DFT results

Q: What does MS0 give for a neutral Sr vacancy (6-fold site) in trigonal Sr₃VSi₂O₈ (space group P-3m1) (42-atom simulation cell, with respect to the elemental phases) (remark: doubtful: it includes the strain energy of another functional's geometry)?
A: The defect formation energy is 3.48 eV.

Q: What does HSE give for cubic Cs₂SiH₆(110) surface (space group Fm-3m) (5.9 Å slab)?
A: The electron affinity is 1.52 eV.

Q: What does SOGGA give for a Ta atom occupying a Zr lattice site (site 2 of 3) in trigonal Zr₃W₃Al₂C₄ (space group P3m1) (1 out of 12) (remark: doubtful: it includes the strain energy of another functional's geometry)?
A: The substitution energy is 0.18 eV.

Task: estimate the DFT-LDA result for a free-standing 2D crystal of trigonal ZrP₂O₆F₂ (space group P-3m1) (1 monolayer) (remark: doubtful: it includes the strain energy of another functional's geometry).
Answer: energy of formation -3.06 eV per atom

Task: estimate the GGA-PBEsol result for a neutral Cu vacancy in Cu2HgSnSe2Te2 (space group Fmm2) (32-atom cell).
Answer: density of states within about 0.4 eV of the Fermi level 0.321 states/eV per atom

Q: What does DFT-LDA give for monoclinic VCrCl₄I₂ (space group C2/m) (remark: not the ground state)?
A: The calculated band gap is 0.00 eV.

Task: estimate the GGA-PBEsol result for rhombohedral Pd₇Ag₆ (space group R-3m) (remark: doubtful).
Answer: density of states within about 0.4 eV of the Fermi level 0.520 states/eV per atom

Q: What does HSE give for the (11-20) surface of ScIn3GaN5 (space group R3m) (3.4 Å film)?
A: The mean distance to the nearest neighbour is 1.952 Å, the distance between the film's outermost nuclei is 2.004 Å and the shortest distance between two atoms is 1.828 Å.

Q: What does r²SCAN give for neutral antisite As on the In sublattice in rhombohedral InGa₃P₃As (space group R3m) (32-atom host supercell)?
A: The calculated widest gap near the Fermi level is 0.409 eV and the calculated gap between filled and empty levels is 0.409 eV.

Task: estimate the r²SCAN result for a vanadium atom occupying a Cr lattice site in rhombohedral Mo₂CrMn₃ (space group R-3m) (1 out of 4).
Answer: substitution energy -0.50 eV

Task: estimate the HSE result for a Lu atom occupying an Yb lattice site in cubic YbHg (space group Pm-3m) (1 out of 16) (remark: doubtful: it includes the strain energy of another functional's geometry).
Answer: substitution energy -0.07 eV

Q: What does HSE give for a neutral In vacancy (site 4 of 5) in orthorhombic In₇AlAs₈ (space group Pmm2) (32-atom host supercell)?
A: The calculated widest gap near the Fermi level is 0.458 eV and the calculated gap between filled and empty levels is 0.000 eV.

Task: estimate the PET-OMAD-S (machine-learned potential) result for monoclinic NaLiMg₄In₂Se₈ (space group Pm).
Answer: shear modulus (Hill average) 11.25 GPa, Young's modulus (Hill average) 30.71 GPa, highest zone-centre vibration of the computed cell 354.8 cm⁻¹, Poisson's ratio (Hill average) 0.365, longitudinal speed of sound in a polycrystal 3.736 km/s and transverse speed of sound in a polycrystal 1.722 km/s

Q: What does MACE-MPA-0 (machine-learned potential) give for cubic Ti₈V₃CrIr₄ (space group Pm-3m)?
A: The energy of formation is -0.57 eV per atom.

Task: estimate the r²SCAN result for Cs3H2F (space group I4/mmm).
Answer: hole mass (harmonic mean over directions) 0.938 m_e

Q: What does OFR2 give for tetragonal Nb₂Sn (space group I4/mmm)?
A: The density of states within about 0.4 eV of the Fermi level is 0.534 states/eV per atom.

Q: What does r²SCAN give for Ag2TlInS4 (space group I-4) (remark: doubtful: the gap is so narrow that the bands may be inverted)?
A: The hole mass (harmonic mean over directions) is 0.144 m_e.

Task: estimate the HSE result for a neutral Hf vacancy (site 3 of 4) in monoclinic Hf₃TiN₄ (space group C2/m) (48-atom simulation cell, with respect to the elemental phases) (remark: doubtful: it includes the strain energy of another functional's geometry).
Answer: defect formation energy 2.11 eV

Task: estimate the DFT-LDA result for hexagonal WRh₃ (space group P6₃/mmc).
Answer: density of states within about 0.4 eV of the Fermi level 0.688 states/eV per atom

Q: What does SOGGA give for a Li atom occupying an Ag lattice site (13-fold site) in hexagonal Pd₂Ag₇ (space group P-62m) (1 out of 21)?
A: The density of states within about 0.4 eV of the Fermi level is 0.322 states/eV per atom.

Task: estimate the vdW-DF2 result for tetragonal Y₃RuAu₂(101) surface (space group P4/mmm) (9.9 Å slab).
Answer: density of states within about 0.2 eV of the Fermi level 0.780 states/eV per atom

Task: estimate the r²SCAN result for tetragonal Pb₂SeTe (space group P4/mmm).
Answer: lattice constant a 4.514 Å and lattice constant c 19.02 Å

Q: What does r²SCAN give for an Ir atom occupying a Pd lattice site in trigonal ZrPd₂O₆ (space group P-31m) (1 out of 6)?
A: The lattice constant a is 5.111 Å, the lattice constant c is 4.517 Å, the mean distance from the doped site to its 6 nearest neighbours is 1.987 Å and the change in volume per atom is 0.430 %.

Task: estimate the HSE result for orthorhombic RbAg₂Cl₃(100) surface (space group Immm) (8.5 Å slab).
Answer: surface energy 0.21 J/m²